First-principles data

According to r²SCAN+rVV10, single In atom on suspended 1H-MoS2 monolayer with a 21.8° 5-7 tilt grain boundary having S-S bonds (at the transition state for passing through) (remark: the spin state depends on the k-mesh) has a Hirshfeld moment of In of 0.04 μB and a net spin moment of 3 μB.